Si adatom on a freestanding 1T-phase HfS$_2$ monolayer by dielectric-dependent range-separated hybrid r²SCAN (remark: such values missed their lab check) -> trap level E$_t$ − E$_v$ (+1/+2) 1.93 eV, trap depth E$_c$ − E$_t$ (+1/+2) 1.13 eV, charge-state transition energy E(+2/+1) on the absolute vacuum scale -5.57 eV, trap level E$_t$ − E$_v$ (0/+1) 2.13 eV, trap depth E$_c$ − E$_t$ (0/+1) 0.93 eV, charge-state transition energy E(+1/0) on the absolute vacuum scale -5.37 eV